At the r2SCAN+SOC level, ordered ZnTe₀.₈Se₀.₂ (space group P3m1, #156) (remark: The undoped crystal's own electrons and holes change the coefficient by 10 μV/K or more up to 10¹⁸ per cm³ at 900 K, and the second set's often at heavier doping and lower temperature too. Those values hang on the gap, and on giving electrons and holes the same relaxation time. r2SCAN usually makes a gap too narrow. HSE06 gives these bands a gap of 1.22 eV) shows an intrinsic electrical conductivity in the a direction divided by the relaxation time at 600 K of 0.0013 ×10¹⁸ per Ω m s and an intrinsic electrical conductivity in the a direction divided by the relaxation time at 900 K of 0.028 ×10¹⁸ per Ω m s. According to HSE06+SOC, hole-type charge carriers in CaAl2Si2-type BaCd₂As₂ (space group P3̄m1, #164) has a Seebeck coefficient S at T = 900 K and doping concentration 1e+18 cm⁻³ of 558 μV/K, a Seebeck coefficient S at T = 900 K and doping concentration 1e+19 cm⁻³ of 399 μV/K, a Seebeck coefficient S at T = 900 K and doping concentration 1e+20 cm⁻³ of 220 μV/K and a Seebeck coefficient S at T = 900 K and doping concentration 1e+21 cm⁻³ of 98 μV/K. At the DFT-r2SCAN level, K₂Te₂O₅ (space group P2₁/c, #14) (at a temperature of 300 K) shows a lattice thermal conductivity of 1.1 W/m-K, a lattice thermal conductivity without isotope scattering of 1.1 W/m-K, a lattice thermal conductivity at a grain size of 100 nm of 1.0 W/m-K, a lattice thermal diffusivity αL of 0.60 mm²/s, a volumetric heat capacity at constant volume of 1.91 MJ/(m³ K) and a heat-capacity-weighted anharmonic linewidth-to-frequency ratio in percent of 4.0. At the DFT-r2SCAN level, CuBSe2 (space group Pna21) (remark: without LO-TO splitting) shows a highest optical phonon frequency at Γ of 616 cm⁻¹. According to r2SCAN+SOC, hole-type charge carriers in C₆H₁₀CdCl₄N₂ (space group P2₁/c, #14) has a largest ratio of power factor to scattering time at 300 K with a thermopower of at least 100 μV/K in magnitude of 6.8 ×10¹⁰ W/(m K² s). According to DFT-r2SCAN, KLi6BiO6 (space group R-3m) has a max. phonon frequency of 688 cm⁻¹, a highest zone-center longitudinal optical phonon frequency of 680 cm⁻¹, an average phonon wavenumber of 384 cm⁻¹, a ΘD from the first moment of the phonon DOS of 736 K, a maximum phonon gap width Δω_max of 20 cm⁻¹ and a zero-point energy of 71.3 meV atom⁻¹. At the DFT-r2SCAN level, AgCuAl₂S₄ (space group I4̄2m, #121) (remark: signs depend on the cell's orientation) shows an e14 of -0.10 C/m² and an e36 of -0.16 C/m². At the r2SCAN+rVV10 level, ScSbSe3 (space group R3m) (at 300 K) shows a third-order anharmonic force in classically sampled thermal configurations as a percent of the harmonic force of 18, a percent of heat-carrying phonon scattering due to four-phonon processes of 6 and a percentage contribution of tunneling to thermal conductivity of 4. According to DFT-r2SCAN, CaSn₂F₆ (space group C2/c, #15) has a vibrational Helmholtz energy A_vib at 50 K of 41 meV atom⁻¹, a vibrational Helmholtz energy A_vib at 100 K of 37 meV atom⁻¹, a vibrational Helmholtz energy A_vib at 200 K of 21 meV atom⁻¹, a vibrational Helmholtz energy A_vib at 298 K of -4 meV atom⁻¹, a vibrational Helmholtz energy A_vib at 600 K of -124 meV atom⁻¹ and a vibrational Helmholtz energy A_vib at 1000 K of -342 meV atom⁻¹. At the r2SCAN+rVV10 level, SrMgTe₂ (space group R3̄m, #166) (at a temperature of 300 K) shows a lattice thermal conductivity of 2.3 W/m-K, a lattice thermal conductivity without isotope scattering of 2.3 W/m-K, a lattice thermal conductivity at a grain size of 100 nm of 1.8 W/m-K, a lattice thermal diffusivity αL of 1.8 mm²/s, a volumetric heat capacity at constant volume of 1.29 MJ/(m³ K) and a heat-capacity-weighted anharmonic linewidth-to-frequency ratio in percent of 4.7. At the r2SCAN+U level, SrCaVF₆ (space group P3̄1c, #163) shows a max. phonon frequency of 492 cm⁻¹, a highest zone-center longitudinal optical phonon frequency of 492 cm⁻¹, an average phonon wavenumber of 244 cm⁻¹, a ΘD from the first moment of the phonon DOS of 468 K, a maximum phonon gap width Δω_max of 26 cm⁻¹ and a zero-point energy of 45.4 meV atom⁻¹. At the DFT-r2SCAN level, BaPtS₃ (space group P6₃/mmc, #194) (remark: has imaginary modes) shows a phonon ω_min (imaginary modes negative) of -48 cm⁻¹ and a max. phonon frequency of 366 cm⁻¹. According to DFT-r2SCAN, Cu₂HgGeSe₂S₂ (space group C2, #5) (remark: may be too low, without LO-TO splitting) has a max. phonon frequency of 361 cm⁻¹. At the r2SCAN+U level, manganotantalite (MnTa₂O₆) (at a temperature of 600 K) shows a lattice thermal conductivity of 3.0 W/m-K, a lattice thermal conductivity without isotope scattering of 3.0 W/m-K, a lattice thermal conductivity at a grain size of 100 nm of 2.5 W/m-K, a lattice thermal diffusivity αL of 0.93 mm²/s, a volumetric heat capacity at constant volume of 3.22 MJ/(m³ K) and a heat-capacity-weighted anharmonic linewidth-to-frequency ratio in percent of 3.7. At the r2SCAN+rVV10 level, AlGeSe (space group R-3m) (at 300 K) shows a median vg (heat carriers, lowest-κ direction) of 1.4 km s⁻¹ and a median heat-carrier lifetime in the least thermally conductive direction of 130 ps. At the DFT-r2SCAN level, InP3O9 (space group Cc) shows an isochoric specific heat capacity (298 K) of 0.576 kJ/(kg K).